First-principles data

Compound; Symmetry; Method; Remark; Calculated minimum direct energy gap [eV]
orthorhombic yttrium gallium telluride (YGaTe2); Amm2; DFT-r2SCAN; doubtful: this method may have relaxed the cell to another structure than the given one; 0.603
rhombohedral yttrium monoaluminate; R32; DD-PBE0; -; 6.927